Within r2SCAN+rVV10, Pb3Zn2Se5 (space group R3m) is found to have a harmonic average of the effective mass of holes over crystal directions of 0.601 m_0. Within GGA-PBEsol, calcium tin sulfide (CaSn2S3) (space group I4/mmm) is found to have a G_VRH of 32.45 GPa, a modulus of elasticity (Hill average) of 82.63 GPa, a C11 of 107.6 GPa, a C12 of 58.37 GPa, a C13 of 17.95 GPa and a C33 of 142.6 GPa. Within r²SCAN, Pt4CuAl3 intermetallic (space group P4/mmm) (constrained to the Ni4CuAl3 lattice) is found to have an average nearest-neighbor distance of 2.450 Å and a mean bond length between the Pt site and its 8 nearest neighbours of 2.463 Å. BSi2As (space group I-42d) was studied in r2SCAN+rVV10 (remark: doubtful: it includes the strain energy of another functional's geometry), where its enthalpy of formation equals -0.10 eV per atom. Within LDA, Zr2SnS3Se3 (space group P3m1) is found to have a mean atomic volume of 22.5 Å^3/atom. Within GGA-PBEsol, SnCdCuAgSeS3 (space group P1) is found to have a mean atomic volume of 22.9 Å^3/atom. Within r²SCAN, titanium tungsten molybdenum carbide (Ti4WMo3C4) (space group R3m) is found to have a ρ of 7.794 g/cm^3, an average nearest-neighbor distance of 2.090 Å, a lattice parameter along the a axis of 5.952 Å, a lattice parameter c of 14.82 Å and a mean bond length between the W site and its 3 nearest neighbours of 2.096 Å. Within HSE, WRu3 intermetallic (space group P4/mmm) is found to have an enthalpy of formation of 0.13 eV per atom. Ba10CaLa intermetallic (space group I4/mmm) was studied in HSE, where its transverse elastic wave velocity in the polycrystal equals 1.175 km/s and its ΘD (elastic) equals 98.42 K. Within HSE, InYOSe2 (space group P4/nmm) (remark: without LO-TO splitting) is found to have a highest Γ-point phonon frequency of 494 cm⁻¹. Within HSE, Y2RuSi (space group P4/mmm) (on the lattice of Y2RuAl) is found to have a calculated E_gap of 0.00 eV. CuBiO2 (space group C2/m) was studied in HSE, where its calculated lowest direct band-gap energy E_dir equals 2.778 eV. Ba2SrSiO5 (space group I4/mcm) was studied in r²SCAN (remark: doubtful), where its harmonic average of the effective mass of holes over crystal directions equals 1.179 m_0. ordered Sc0.5In0.5N (space group Pmmm) was studied in PET-OMAD-S (machine-learned potential) (remark: without LO-TO splitting), where its highest Γ-point phonon frequency equals 596 cm⁻¹. Mg3TiRh4 intermetallic (space group R-3m) was studied in PET-MAD-S 1.6 (machine-learned potential) (remark: without LO-TO splitting), where its highest Γ-point phonon frequency equals 321 cm⁻¹. magnesium cadmium zinc selenide (MgCd2Zn3Se6) (space group P3m1) was studied in r²SCAN, where its average electron effective mass equals 0.13 m_0.